Computed values

1. SnGe2 (Imma, #74), (001) surface plane, 12.0 Å film with H-terminated surfaces: PBEsol electronic density of states near the Fermi level (within about 0.2 eV) 0.038 states/eV per atom
2. Cu8Ge (I4/mmm), (100) surface, 11.4 Å film: r²SCAN (remark: doubtful) electronic density of states near the Fermi level (within about 0.2 eV) 0.285 states/eV per atom
3. SnSr2Sb2 (P4/mbm, #127), (100) surface plane, 12.3 Å thick layer: PBEsol (remark: doubtful) electronic density of states near the Fermi level (within about 0.2 eV) 0.265 states/eV per atom
4. AlSr, (11-20)-oriented slab, t ≈ 9 Å, outermost Al atoms replaced with In: BEEF-vdW electronic density of states near the Fermi level (within about 0.2 eV) 1.093 states/eV per atom